Relaxed structures from a DFT study of an N vacancy near the interface of Si3N4 on Si(111)

They can include metastable forms and reference structures, such as a clean host or a free molecule. Learned potentials proposed many of the starting structures, and made any amorphous part.

A periodic cell (H25N82Si172, charge +1), relaxed in r2SCAN:
279
Lattice="11.5491 0 0 0 13.3358 0 -0.9832 0.6514 26.3475" pbc="T T T"
Si 1.609 3.397 0.489
Si 7.422 6.524 0.471
Si 11.139 6.689 0.481
Si 3.616 6.93 0.569
Si 11.225 0.317 0.741
Si 5.269 3.603 0.724
Si 1.792 10.191 0.652
Si 5.689 10.219 0.715
Si 3.492 0.195 0.777
Si 9.326 10.246 0.924
Si 9.336 3.392 1.016
Si 7.493 0.19 1.156
Si 1.645 5.695 1.181
Si 11.323 9.008 1.262
Si 7.478 8.869 1.389
Si 3.691 9.108 1.447
Si 5.441 5.769 1.535
Si 1.577 12.401 1.494
Si 3.478 2.389 1.581
Si 7.255 2.481 1.616
Si 9.319 5.674 1.603
Si 5.468 12.416 1.55
Si 11.325 2.421 1.72
Si 9.437 12.425 1.807
Si 1.685 5.698 3.665
Si 11.341 9.023 3.716
Si 7.463 8.994 3.792
Si 3.653 9.066 3.806
Si 3.565 2.397 3.923
Si 9.363 5.722 3.937
Si 5.522 5.757 3.893
Si 1.644 12.404 3.864
Si 5.498 12.422 3.89
Si 7.394 2.427 3.95
Si 11.318 2.39 4.027
Si 9.44 12.398 4.085
Si 1.713 7.915 4.525
Si 3.579 4.629 4.637
Si 9.413 7.961 4.616
Si 3.586 11.281 4.606
Si 7.434 11.259 4.602
Si 1.68 1.264 4.748
Si 5.494 1.297 4.717
Si 9.342 1.312 4.746
Si 7.428 4.634 4.714
Si 11.331 4.638 4.65
Si 5.537 7.966 4.67
Si 11.347 11.217 4.683
Si 1.728 7.919 6.916
Si 3.615 11.286 6.948
Si -0.232 4.616 7.014
Si 3.612 4.609 7.024
Si 5.538 7.965 7.021
Si 9.405 7.95 6.977
Si -0.209 11.276 7.02
Si 7.433 11.288 6.976
Si 1.699 1.278 7.091
Si 5.532 1.298 7.065
Si 9.357 1.288 7.092
Si 7.462 4.625 7.054
Si -0.199 6.839 7.733
Si 1.717 10.151 7.707
Si 9.375 10.183 7.703
Si 1.677 3.518 7.844
Si 3.633 6.816 7.801
Si 7.459 6.852 7.778
Si 5.518 10.193 7.792
Si -0.242 13.518 7.835
Si 3.631 13.477 7.8
Si 5.555 3.521 7.869
Si 9.379 3.503 7.853
Si 7.425 13.5 7.87
Si 1.726 10.186 10.028
Si 9.382 10.183 10.023
Si -0.175 6.83 10.073
Si 7.453 6.84 10.123
Si 3.66 13.466 10.132
Si 1.678 3.522 10.219
Si 9.371 3.483 10.226
Si 3.671 6.788 10.174
Si 5.523 10.192 10.153
Si -0.229 13.55 10.204
Si 5.605 3.519 10.26
Si 7.427 13.495 10.267
Si -0.215 9.084 10.69
Si 3.643 2.364 10.825
Si 9.41 5.755 10.803
Si 3.589 9.027 10.834
Si 7.474 9.074 10.82
Si 1.72 12.397 10.871
Si 9.398 12.368 10.869
Si 1.725 5.756 11.001
Si -0.254 2.445 11.092
Si 5.601 5.734 11.119
Si 5.502 12.361 11.108
Si 7.48 2.359 11.186
Si -0.224 9.084 12.974
Si 3.638 2.349 13.12
Si 9.452 5.821 13.104
Si 3.511 9.04 13.148
Si 7.439 9.083 13.136
Si 9.409 12.331 13.186
Si 1.701 12.45 13.207
Si 1.852 5.801 13.393
Si -0.27 2.554 13.519
Si 5.434 12.296 13.545
Si 5.698 5.754 13.582
Si 7.537 2.318 13.685
Si 9.414 8.057 13.83
Si -0.171 11.249 13.875
Si 1.687 1.364 14.011
Si 5.481 8.108 14.005
Si 7.487 11.238 14.021
Si 3.732 4.478 14.081
Si 1.563 8.05 14.067
Si -0.184 5.024 14.168
Si 3.405 11.117 14.176
Si 9.563 1.045 14.278
Si 5.327 1.187 14.322
Si 7.797 4.69 14.339
H 7.679 11.034 15.492
N 9.718 8.252 15.554
N 5.433 8.76 15.612
N 0.139 11.193 15.623
N 1.923 1.476 15.731
N 3.574 3.867 15.688
H 6.763 2.453 15.849
N -0.585 5.859 15.781
N 1.055 8.396 15.797
N 2.994 10.445 15.816
H 9.484 9.189 15.871
N 9.865 13.581 15.852
N 4.725 1.157 16.05
H 6.26 8.559 16.17
Si 3.329 2.226 16.299
H 10.735 3.124 16.276
Si 9.446 5.093 16.254
Si -0.415 7.58 16.276
Si 1.323 10.078 16.319
H 1.521 0.778 16.361
Si 4.308 9.576 16.621
Si -0.578 12.381 16.65
N 9.908 3.49 16.735
N 6.967 2.301 16.837
N 7.041 13.015 17.248
Si 8.777 13.355 17.186
Si 3.91 4.41 17.286
Si 5.867 1.056 17.358
H 7.76 6.004 17.509
N 8.781 6.024 17.543
H 3.182 7.65 17.498
H 3.469 12.36 17.545
N 5.526 4.753 17.613
H 8.23 8.442 17.558
Si 6.734 3.706 17.72
H 1.874 5.419 17.721
N 5.219 10.572 17.675
N 9.678 11.929 17.683
N 0.657 13.027 17.717
N 3.663 8.5 17.776
N 3.251 2.869 17.884
N 2.83 5.524 18.046
N 10.834 7.981 18.045
N 0.944 10.347 18.019
Si 6.6 11.517 18.038
H 0.341 0.544 18.173
Si 9.534 2.808 18.239
Si 9.148 7.538 18.226
N 9.318 1.12 18.385
N 3.191 12.117 18.491
N 7.831 10.423 18.567
Si 1.528 11.893 18.711
N 8.054 3.638 18.756
N 5.104 1.437 19.015
H -0.007 3.742 19.039
Si 0.055 9.257 19.035
Si 4.441 11.149 19.172
Si 9.246 11.232 19.156
N -0.677 3.035 19.319
Si 4.425 8.372 19.293
N 6.121 8.123 19.358
H 7.305 1.073 19.54
Si 3.711 2.546 19.466
N 5.857 12.095 19.463
Si 7.343 9.264 19.673
Si 3.035 5.571 19.759
Si 8.679 0.705 19.923
H 1.596 1.702 19.924
N 8.45 7.733 19.921
N 10.317 10.111 19.99
N 3.698 7.11 20.135
Si 5.563 13.592 20.184
N 4.027 4.149 20.279
Si 7.759 4.238 20.311
N 6.544 5.432 20.325
N 1.165 8.968 20.35
N 4.12 9.806 20.26
N 8.616 12.367 20.322
N 1.489 11.949 20.441
N 2.397 1.965 20.493
N 1.509 6.102 20.548
Si 6.807 7.032 20.481
H 9.13 7.778 20.684
Si 2.197 7.676 20.84
Si 10.36 3.227 20.934
N 9.269 4.589 20.961
N 9.158 1.875 21.116
N 7.209 9.942 21.212
N 6.74 3.269 21.309
Si 5.448 4.427 21.266
N 4.361 12.957 21.276
Si 1.35 10.468 21.365
N 6.555 0.68 21.565
Si 2.756 12.499 21.626
Si 7.756 11.559 21.72
N 0.295 3.913 21.765
Si 10.202 10.065 21.785
Si 0.648 5.571 21.916
Si 7.607 1.973 21.989
Si 3.768 9.643 22.039
Si 2.056 1.944 22.217
N 6.526 7.372 22.151
N 2.729 10.922 22.332
N 2.735 8.248 22.378
N 0.142 10.41 22.509
Si 9.423 5.055 22.57
N -0.839 6.21 22.555
Si 6.61 8.992 22.555
N 9.133 11.161 22.595
Si 5.489 13.148 22.578
N 9.598 8.688 22.776
N 2.413 13.665 22.776
N 5.138 5.024 22.892
N 6.545 11.91 23.004
H 2.61 5.488 23.092
N 5.084 9.573 23.062
N 0.585 1.918 23.188
N 3.326 2.69 23.237
N 8.031 5.514 23.339
N 1.686 5.876 23.285
N 9.936 3.635 23.437
Si 6.437 6.133 23.409
Si 0.078 3.519 23.484
N 7.823 1.892 23.676
Si 10.481 7.48 23.677
Si 1.975 7.538 23.783
Si 8.911 9.93 23.803
Si 3.294 1.073 24.033
Si 4.367 3.857 24.016
N 4.961 13.914 24.017
N 0.43 8.209 24.147
N 7.29 9.551 24.088
Si 5.949 10.675 24.075
Si 0.202 9.949 24.179
Si 6.357 1.536 24.566
Si 9.118 2.676 24.609
Si 0.583 1.713 24.903
N 5.607 3.002 24.853
N 10.184 10.181 24.908
Si 8.334 5.71 25.026
H 3.922 7.943 24.966
H 2.051 11.187 24.968
N 9.67 6.878 25.146
N 0.633 3.491 25.155
H 6.285 3.678 25.203
N 6.712 6.469 25.167
N 2.97 7.655 25.172
H 4.955 12.277 25.227
H 3.299 5.526 25.342
N 1.145 10.844 25.259
H 10.149 11.11 25.31
N 2.161 0.999 25.384
N 10.348 1.474 25.359
N 3.841 4.673 25.411
N 5.059 11.272 25.377
N 8.515 4.039 25.612
H 7.679 13.347 25.606
H 8.151 11.293 25.836
N 7.07 0.776 25.868

A periodic cell (H25N82Si172, charge +1), relaxed in r2SCAN:
279
Lattice="11.5491 0 0 0 13.3358 0 -0.9832 0.6514 26.3475" pbc="T T T"
Si 1.613 3.392 0.493
Si 7.426 6.518 0.474
Si 11.142 6.683 0.482
Si 3.618 6.923 0.573
Si 11.23 0.311 0.742
Si 5.274 3.598 0.733
Si 1.795 10.183 0.659
Si 5.691 10.211 0.722
Si 3.496 0.19 0.783
Si 9.329 10.238 0.93
Si 9.343 3.385 1.018
Si 7.497 0.183 1.163
Si 1.647 5.689 1.186
Si 11.327 9.001 1.268
Si 7.481 8.862 1.396
Si 5.445 5.764 1.541
Si 3.694 9.1 1.455
Si 1.581 12.394 1.499
Si 3.481 2.384 1.587
Si 7.261 2.475 1.622
Si 9.324 5.667 1.605
Si 5.472 12.409 1.556
Si 11.331 2.413 1.724
Si 9.442 12.418 1.811
Si 1.69 5.691 3.671
Si 11.346 9.016 3.722
Si 7.469 8.988 3.799
Si 3.658 9.058 3.814
Si 3.571 2.39 3.929
Si 9.37 5.715 3.941
Si 5.529 5.751 3.899
Si 1.65 12.397 3.87
Si 5.504 12.414 3.897
Si 7.401 2.42 3.956
Si 11.324 2.383 4.032
Si 9.446 12.39 4.089
Si 1.718 7.907 4.532
Si 3.585 4.622 4.642
Si 9.419 7.953 4.622
Si 3.591 11.273 4.615
Si 7.441 11.253 4.61
Si 5.501 1.29 4.722
Si 7.435 4.628 4.719
Si 11.337 4.63 4.656
Si 5.544 7.96 4.677
Si 11.353 11.209 4.689
Si 1.687 1.256 4.754
Si 9.348 1.304 4.751
Si 1.735 7.911 6.925
Si -0.224 4.609 7.02
Si 3.621 4.602 7.029
Si 9.412 7.943 6.984
Si 5.548 7.959 7.027
Si -0.203 11.268 7.027
Si 3.621 11.277 6.958
Si 7.441 11.282 6.985
Si 1.706 1.27 7.097
Si 5.54 1.291 7.071
Si 9.365 1.28 7.097
Si 7.471 4.618 7.059
Si -0.193 6.832 7.743
Si 1.723 10.142 7.718
Si 9.382 10.175 7.712
Si 1.686 3.511 7.849
Si 3.643 6.81 7.806
Si 7.467 6.845 7.786
Si 5.527 10.186 7.801
Si -0.235 13.509 7.841
Si 3.639 13.469 7.806
Si 5.564 3.514 7.875
Si 9.387 3.495 7.857
Si 7.433 13.495 7.879
Si 1.73 10.175 10.04
Si 9.389 10.175 10.033
Si -0.169 6.822 10.085
Si 7.463 6.833 10.131
Si 3.67 13.458 10.139
Si 1.69 3.515 10.224
Si 9.382 3.472 10.229
Si 3.685 6.783 10.178
Si 5.534 10.185 10.163
Si -0.22 13.542 10.209
Si 5.616 3.512 10.267
Si 7.436 13.492 10.278
Si -0.212 9.074 10.709
Si 3.654 2.356 10.831
Si 9.416 5.74 10.81
Si 3.598 9.021 10.841
Si 7.483 9.064 10.835
Si 1.729 12.389 10.875
Si 9.407 12.362 10.878
Si 1.739 5.752 11.001
Si -0.242 2.437 11.095
Si 5.613 5.726 11.128
Si 5.513 12.355 11.117
Si 7.492 2.358 11.2
Si -0.221 9.077 12.996
Si 3.654 2.342 13.126
Si 9.466 5.799 13.111
Si 3.523 9.036 13.154
Si 7.451 9.069 13.153
Si 9.417 12.327 13.195
Si 1.712 12.443 13.211
Si 1.874 5.801 13.387
Si -0.253 2.545 13.52
Si 5.711 5.748 13.594
Si 5.449 12.292 13.555
Si 7.553 2.324 13.707
Si 9.422 8.025 13.842
Si -0.162 11.247 13.885
Si 1.703 1.355 14.014
Si 5.487 8.098 14.016
Si 7.5 11.228 14.031
Si 3.744 4.471 14.085
Si 1.575 8.048 14.076
Si -0.155 5.013 14.157
Si 3.417 11.114 14.181
Si 9.574 1.042 14.286
Si 5.343 1.185 14.334
Si 7.813 4.706 14.383
H 7.689 11.028 15.503
N 9.696 8.163 15.582
N 5.425 8.724 15.631
N 0.154 11.198 15.632
N 1.938 1.467 15.734
N 3.574 3.865 15.691
H 6.757 2.458 15.849
N -0.525 5.84 15.768
N 1.059 8.403 15.804
N 3.006 10.444 15.82
H 9.413 9.079 15.922
N 9.876 13.577 15.86
N 4.741 1.16 16.059
H 6.207 8.442 16.218
Si 3.341 2.223 16.303
H 10.737 3.061 16.267
Si 9.526 5.084 16.309
Si -0.394 7.569 16.298
Si 1.336 10.084 16.328
H 1.534 0.771 16.365
Si 4.312 9.568 16.628
N 9.925 3.45 16.734
Si -0.566 12.38 16.661
N 6.965 2.338 16.84
Si 8.781 13.334 17.184
Si 3.907 4.411 17.29
N 7.045 13.018 17.25
Si 5.882 1.08 17.373
H 3.185 7.646 17.505
H 8.153 8.235 17.492
N 5.509 4.773 17.625
H 3.491 12.379 17.561
Si 6.768 3.786 17.677
H 1.858 5.396 17.73
N 5.222 10.567 17.68
N 9.684 11.913 17.681
N 0.662 13.035 17.732
N 9.116 5.892 17.785
N 3.658 8.499 17.785
N 3.258 2.865 17.887
N 10.83 8.062 18.043
N 0.971 10.368 18.028
Si 6.607 11.509 18.036
N 2.813 5.516 18.05
H 0.345 0.557 18.179
Si 9.531 2.767 18.236
Si 9.164 7.516 18.244
N 9.315 1.091 18.39
N 3.209 12.135 18.506
H 9.411 5.321 18.571
N 7.842 10.392 18.55
Si 1.547 11.905 18.72
N 8.058 3.621 18.758
N 5.106 1.428 19.024
H 0.053 3.632 19.023
Si 0.066 9.289 19.041
Si 4.45 11.146 19.18
Si 9.247 11.22 19.155
N -0.694 3.021 19.324
Si 4.422 8.367 19.3
N 6.116 8.116 19.368
H 7.301 1.067 19.54
Si 3.72 2.545 19.469
N 5.873 12.083 19.469
Si 7.336 9.258 19.676
Si 3.026 5.569 19.76
Si 8.671 0.69 19.928
N 8.455 7.739 19.922
H 1.71 1.466 19.966
N 10.329 10.127 20.002
N 3.691 7.106 20.138
Si 5.57 13.581 20.187
N 4.016 4.146 20.29
Si 7.741 4.206 20.319
N 6.544 5.416 20.334
N 4.122 9.804 20.266
N 8.609 12.352 20.318
N 1.171 8.98 20.357
N 2.419 1.961 20.502
N 1.498 6.107 20.546
Si 6.809 7.018 20.474
N 1.504 11.955 20.452
H 9.126 7.805 20.692
Si 2.193 7.677 20.841
Si 10.36 3.216 20.939
N 9.258 4.578 20.956
N 9.15 1.867 21.117
N 7.212 9.937 21.214
N 6.723 3.249 21.32
Si 5.439 4.421 21.274
N 4.372 12.941 21.282
Si 1.356 10.472 21.376
N 6.568 0.657 21.571
Si 2.77 12.489 21.642
Si 7.754 11.553 21.723
N 0.291 3.914 21.762
Si 10.207 10.076 21.792
Si 0.641 5.571 21.913
Si 7.605 1.959 21.998
Si 3.771 9.633 22.045
N 6.536 7.362 22.148
Si 2.071 1.941 22.224
N 2.736 10.914 22.346
N 2.735 8.24 22.382
N 10.702 6.211 22.547
N 0.146 10.418 22.518
Si 9.421 5.05 22.566
Si 6.616 8.981 22.555
N 9.131 11.165 22.602
Si 5.495 13.136 22.586
N 9.602 8.692 22.775
N 2.422 13.66 22.783
N 5.139 5.021 22.9
N 6.544 11.895 23.014
H 2.599 5.473 23.099
N 5.088 9.556 23.067
N 0.596 1.92 23.189
N 3.333 2.687 23.245
N 8.032 5.503 23.342
N 1.677 5.868 23.287
N 9.939 3.627 23.431
Si 6.44 6.128 23.41
Si 0.083 3.519 23.483
N 7.827 1.885 23.683
Si 10.479 7.479 23.675
Si 1.973 7.53 23.786
Si 8.913 9.93 23.807
Si 3.301 1.069 24.041
Si 4.374 3.854 24.025
N 4.967 13.91 24.021
N 0.429 8.205 24.146
N 7.294 9.54 24.09
Si 5.95 10.659 24.081
Si 0.205 9.946 24.185
Si 6.362 1.53 24.574
Si 9.124 2.671 24.61
Si 0.589 1.714 24.905
N 5.612 2.997 24.861
N 10.186 10.178 24.912
Si 8.338 5.704 25.028
H 3.92 7.935 24.967
H 2.06 11.17 24.978
N 9.673 6.874 25.145
N 0.634 3.491 25.157
H 6.29 3.672 25.213
N 6.717 6.463 25.169
N 2.969 7.644 25.175
H 4.959 12.264 25.232
H 3.312 5.527 25.35
N 1.151 10.834 25.268
H 10.152 11.106 25.317
N 2.166 0.998 25.39
N 10.355 1.469 25.36
N 3.847 4.669 25.419
N 5.059 11.258 25.382
N 8.524 4.034 25.614
H 7.679 13.337 25.612
H 8.152 11.283 25.84
N 7.073 0.768 25.876

A periodic cell (H25N82Si172, net moment 1 μB), relaxed in r2SCAN:
279
Lattice="11.5491 0 0 0 13.3358 0 -0.9832 0.6514 26.3475" pbc="T T T"
Si 1.599 3.402 0.494
Si 7.411 6.529 0.473
Si 11.13 6.696 0.484
Si 3.604 6.934 0.574
Si 11.22 0.322 0.744
Si 5.26 3.608 0.734
Si 1.782 10.194 0.661
Si 5.679 10.219 0.72
Si 3.487 0.201 0.782
Si 9.317 10.249 0.932
Si 9.329 3.394 1.016
Si 7.486 0.194 1.163
Si 1.633 5.699 1.186
Si 11.314 9.01 1.277
Si 7.469 8.871 1.397
Si 5.431 5.775 1.541
Si 3.681 9.111 1.455
Si 1.571 12.406 1.5
Si 3.468 2.394 1.588
Si 7.249 2.485 1.623
Si 9.31 5.677 1.602
Si 5.462 12.417 1.556
Si 11.317 2.425 1.725
Si 9.432 12.43 1.811
Si 1.677 5.699 3.67
Si 11.332 9.025 3.725
Si 7.456 8.996 3.8
Si 3.645 9.067 3.814
Si 3.558 2.4 3.93
Si 9.358 5.723 3.94
Si 5.516 5.761 3.9
Si 1.639 12.407 3.872
Si 5.492 12.422 3.898
Si 7.388 2.43 3.957
Si 11.311 2.392 4.033
Si 9.434 12.4 4.09
Si 1.706 7.914 4.528
Si 3.574 4.632 4.639
Si 9.408 7.961 4.619
Si 3.581 11.281 4.613
Si 7.431 11.26 4.607
Si 5.489 1.298 4.72
Si 9.337 1.313 4.749
Si 7.423 4.636 4.716
Si 11.327 4.638 4.654
Si 5.533 7.968 4.675
Si 11.344 11.219 4.687
Si 1.676 1.265 4.751
Si 1.726 7.917 6.92
Si -0.232 4.616 7.019
Si 3.614 4.608 7.025
Si 9.404 7.949 6.982
Si 5.539 7.965 7.025
Si -0.209 11.276 7.025
Si 3.614 11.283 6.956
Si 7.434 11.289 6.984
Si 1.698 1.278 7.094
Si 5.531 1.3 7.069
Si 9.356 1.287 7.095
Si 7.463 4.625 7.057
Si -0.199 6.837 7.736
Si 1.717 10.146 7.709
Si 9.377 10.181 7.706
Si 1.682 3.517 7.843
Si 3.635 6.816 7.796
Si 7.461 6.851 7.779
Si 5.522 10.192 7.794
Si -0.241 13.516 7.833
Si 3.632 13.475 7.798
Si 5.558 3.522 7.868
Si 9.381 3.501 7.851
Si 7.426 13.501 7.873
Si 1.726 10.179 10.032
Si 9.386 10.178 10.027
Si -0.173 6.824 10.078
Si 7.46 6.836 10.124
Si 3.665 13.463 10.131
Si 1.689 3.52 10.217
Si 9.378 3.475 10.223
Si 3.683 6.786 10.166
Si 5.531 10.189 10.156
Si -0.224 13.547 10.202
Si 5.615 3.517 10.258
Si 7.432 13.496 10.272
Si -0.213 9.076 10.698
Si 3.655 2.359 10.818
Si 9.416 5.743 10.798
Si 3.597 9.023 10.827
Si 7.482 9.066 10.824
Si 1.727 12.392 10.863
Si 9.405 12.365 10.865
Si 1.74 5.755 10.989
Si -0.241 2.441 11.085
Si 5.612 5.728 11.116
Si 5.51 12.357 11.105
Si 7.491 2.361 11.19
Si -0.221 9.079 12.986
Si 3.656 2.345 13.114
Si 9.47 5.803 13.099
Si 3.524 9.038 13.141
Si 7.452 9.071 13.143
Si 9.417 12.327 13.182
Si 1.711 12.446 13.199
Si 1.877 5.803 13.376
Si -0.251 2.548 13.508
Si 5.449 12.295 13.542
Si 5.713 5.75 13.577
Si 7.556 2.327 13.694
Si 9.423 8.027 13.831
Si -0.161 11.249 13.872
Si 1.705 1.358 14
Si 5.487 8.099 14.003
Si 7.5 11.231 14.02
Si 3.747 4.474 14.072
Si -0.153 5.016 14.146
Si 1.577 8.05 14.064
Si 3.417 11.116 14.167
Si 9.575 1.043 14.27
Si 5.346 1.187 14.322
Si 7.818 4.71 14.37
H 7.689 11.033 15.494
N 9.697 8.166 15.575
N 5.421 8.723 15.622
N 0.151 11.201 15.624
N 1.941 1.469 15.722
N 3.577 3.87 15.683
H 6.772 2.456 15.84
N -0.521 5.845 15.762
N 1.061 8.407 15.797
N 3.005 10.45 15.813
H 9.422 9.088 15.907
N 9.876 13.584 15.853
N 4.742 1.165 16.053
H 10.695 3.038 16.228
H 6.201 8.438 16.211
Si 3.342 2.228 16.291
Si 9.525 5.088 16.292
Si -0.391 7.572 16.286
Si 1.335 10.088 16.317
H 1.538 0.772 16.352
Si 4.31 9.572 16.616
Si -0.568 12.384 16.649
N 9.925 3.458 16.736
N 6.968 2.343 16.836
N 7.045 13.025 17.247
Si 8.781 13.342 17.176
Si 3.905 4.415 17.281
Si 5.881 1.088 17.364
H 3.18 7.653 17.495
H 8.149 8.246 17.483
N 5.506 4.776 17.626
H 3.485 12.383 17.552
Si 6.772 3.796 17.663
H 1.856 5.402 17.718
N 5.22 10.572 17.672
N 9.683 11.921 17.675
N 0.66 13.039 17.723
N 9.108 5.898 17.769
N 3.656 8.506 17.778
N 3.255 2.869 17.879
N 2.81 5.519 18.044
N 10.828 8.067 18.036
N 0.969 10.372 18.02
Si 6.604 11.515 18.027
H 0.345 0.563 18.166
Si 9.531 2.775 18.234
Si 9.161 7.521 18.228
N 9.314 1.098 18.386
N 7.839 10.399 18.544
N 3.205 12.14 18.498
H 9.398 5.327 18.556
Si 1.542 11.909 18.71
N 8.056 3.629 18.754
N 5.102 1.434 19.018
H 0.046 3.641 19.026
Si 0.062 9.295 19.032
Si 9.244 11.227 19.147
Si 4.446 11.15 19.169
N -0.698 3.027 19.328
Si 4.417 8.373 19.292
N 6.111 8.122 19.362
H 7.297 1.075 19.532
Si 3.715 2.551 19.46
N 5.868 12.088 19.461
Si 7.333 9.263 19.667
Si 3.02 5.575 19.754
Si 8.665 0.698 19.922
N 8.45 7.745 19.91
H 1.69 1.498 19.955
N 10.324 10.134 19.996
N 3.685 7.112 20.131
Si 5.564 13.587 20.179
N 4.011 4.153 20.283
Si 7.736 4.212 20.314
N 6.539 5.423 20.329
N 4.116 9.81 20.258
N 8.603 12.36 20.31
N 1.165 8.987 20.351
N 1.498 11.962 20.443
N 2.411 1.97 20.495
N 1.492 6.113 20.543
Si 6.806 7.024 20.468
H 9.123 7.811 20.678
Si 2.187 7.684 20.836
Si 10.352 3.224 20.942
N 9.251 4.587 20.954
N 9.143 1.874 21.113
N 7.205 9.944 21.205
N 6.716 3.255 21.315
Si 5.433 4.429 21.27
N 4.365 12.949 21.274
Si 1.349 10.48 21.369
N 6.562 0.663 21.563
Si 2.762 12.498 21.633
Si 7.745 11.56 21.714
N 0.286 3.922 21.761
Si 10.201 10.084 21.785
Si 0.635 5.58 21.912
Si 7.598 1.965 21.994
Si 3.765 9.641 22.036
N 6.531 7.37 22.141
Si 2.062 1.95 22.218
N 2.73 10.922 22.337
N 2.729 8.249 22.375
N 10.695 6.218 22.547
Si 6.609 8.989 22.547
N 0.139 10.429 22.512
Si 9.412 5.058 22.565
N 9.123 11.173 22.593
Si 5.487 13.145 22.579
N 9.596 8.701 22.768
N 2.415 13.669 22.775
N 5.131 5.03 22.893
N 6.535 11.902 23.005
H 2.595 5.487 23.093
N 5.082 9.564 23.058
N 0.587 1.927 23.185
N 3.324 2.696 23.239
N 8.025 5.513 23.341
N 1.673 5.881 23.282
N 9.929 3.631 23.423
Si 6.433 6.137 23.408
Si 0.074 3.526 23.482
N 7.819 1.89 23.678
Si 10.471 7.489 23.673
Si 1.967 7.543 23.783
Si 8.905 9.938 23.8
Si 3.291 1.077 24.037
Si 4.364 3.863 24.021
N 4.958 13.919 24.012
N 0.422 8.216 24.137
N 7.287 9.548 24.081
Si 5.942 10.666 24.076
Si 0.196 9.957 24.181
Si 6.353 1.538 24.57
Si 9.115 2.679 24.608
Si 0.579 1.722 24.904
N 5.605 3.005 24.85
N 10.177 10.184 24.902
Si 8.328 5.715 25.029
H 3.914 7.934 24.97
H 2.05 11.179 24.982
N 9.664 6.887 25.141
N 0.623 3.5 25.153
H 6.278 3.679 25.213
N 6.705 6.474 25.163
N 2.958 7.657 25.173
H 4.955 12.271 25.23
H 3.29 5.526 25.348
N 1.137 10.847 25.266
H 10.139 11.101 25.33
N 2.158 1.007 25.385
N 10.345 1.478 25.356
N 3.837 4.676 25.415
N 5.048 11.264 25.374
N 8.514 4.042 25.608
H 7.674 13.349 25.613
H 8.142 11.288 25.839
N 7.059 0.776 25.872
